Crystal; Space group; System; Functional; Remark; Conduction-band effective mass [m0]
tetragonal Cs4Cl3Br; I4/mmm, tetragonal; -; PBEsol+D3; -; 0.52
cubic Ca4PoTe3; Pm-3m, cubic; -; DFT-PBEsol; -; 0.33
monoclinic RbNaPb2SbAs; Cm, monoclinic; -; DFT-HSE06; -; 0.24
LaOAt; P4/nmm; -; r²SCAN+D3(BJ); -; 0.88
TiBrCl; Cm; -; DFT (LDA); doubtful; 1.07
monoclinic Sn2Ge2S3Se5; Pm, monoclinic; -; DFT (LDA); doubtful: the gap is so narrow that the bands may be inverted; 0.46
orthorhombic GaAl2As3; Cmc21, orthorhombic; -; DFT-r2SCAN; -; 0.29
4H-AgI; P63mc; sheet, 4 layers; rVV10; -; 0.23
Bi3GaS3TeSe2; Pm; -; rev-vdW-DF2; -; 0.31
monoclinic W2Mo3S6Se4; Cm, monoclinic; -; GLLB-SC; doubtful; 0.72
orthorhombic YNbN2O; Pmc21, orthorhombic; -; DFT-r2SCAN; -; 1.08
Ti3Fe5RuGe3; Imm2; -; DFT-r2SCAN; doubtful; 2.32
monoclinic In2HfSiO7; Cm, monoclinic; -; rSCAN; -; 0.42
rhombohedral Te2Se; R3m, rhombohedral; nanosheet, 2 monolayers; r²SCAN+D4; -; 0.11
Na4TlI5; Immm; -; PBEsol+D3; doubtful; 0.37
Ca6SiGeO2; Fm-3m; -; DFT-HSE06; -; 0.08
monoclinic AgIBr2; C2/m, monoclinic; -; DFT-r2SCAN; -; 0.41
tetragonal Bi2O2BrI; P4mm, tetragonal; -; r²SCAN+D3(BJ); -; 0.36
orthorhombic Rb2TiSb2; Ibam, orthorhombic; -; DFT-r2SCAN; -; 1.47
orthorhombic CsRbAuP; Ama2, orthorhombic; -; DFT-PBEsol; -; 0.43
Ba7SrPb2Te10; Amm2; -; DFT-r2SCAN; -; 0.21
tetragonal Cs3H2F; I4/mmm, tetragonal; -; WC; -; 0.49
Mg2AlGa3Te8; C2; -; DFT-HSE06; -; 0.50
Ti2Pd2GaBi; I-42d; -; DFT-r2SCAN; -; 0.88
monoclinic Ta2NbSe6H3; Cm, monoclinic; -; DFT (LDA); doubtful; 0.52
tetragonal AcZnAsO; P4/nmm, tetragonal; -; DFT-r2SCAN; -; 0.22
tetragonal K3In2Br5; I4/mmm, tetragonal; -; DFT-PBEsol; -; 0.32
tetragonal K3RbLi4Te4; I4mm, tetragonal; -; DFT-r2SCAN; -; 0.27
rhombohedral Th2S2SeH2; R-3m, rhombohedral; nanosheet, layer count 1; HSEsol; -; 0.53
monoclinic Ba2MgAl2As4; C2/m, monoclinic; -; DFT-HSE06; -; 0.31
triclinic Ba4Si2SeS7; P1, triclinic; -; DFT-PBEsol; -; 0.77
monoclinic Hf3Zr2S5Se5; Cm, monoclinic; -; rev-vdW-DF2; doubtful; 0.49